Calculated properties

r2SCAN+U gives RaCo2F6 in P-31m a hole mass (in the ab plane) of 18 m_e and a hole mass (along c) of 9.9 m_e.

r2SCAN gives Sr2Zn3AlSi4 in #115 a plasma frequency of 4.79 eV, a rms Fermi velocity of 9.86 ×10⁵ m/s, a resistivity times mean free path of 23.6 ×10⁻¹⁶ Ω m², a lowest plasma frequency of 1.12 eV, a highest plasma frequency of 5.81 eV and a resistivity times mean free path along best axis of 16.4 ×10⁻¹⁶ Ω m².

r2SCAN+U predicts that Ni5HfO4(BO3)2 in #62 has an electron density of states mass of 10 m_e, an effective density of conduction states at 300 K of 8.5e+20 per cm³, a distance to the next conduction band of its spin of 0.00 eV, a hole mass of 4.3 m_e, a hole density of states mass of 4.5 m_e and an effective density of valence states at 300 K of 2.4e+20 per cm³.

r2SCAN+rVV10 gives CaZnSb2 in #62 a resistivity times mean free path along worst axis of 304 ×10⁻¹⁶ Ω m².